Calculated properties

PBEsol+DMFT at 600 K with a fixed double counting predicts that AgNiPd3Se4 [P21] (double counting: fixed, bands: pbesol, kelvin: 600) has a magnetic ions' share of the states at the poorer edge of the gap by DMFT, taken as 0 if there is no gap or a wide band sets it of 0.00 %.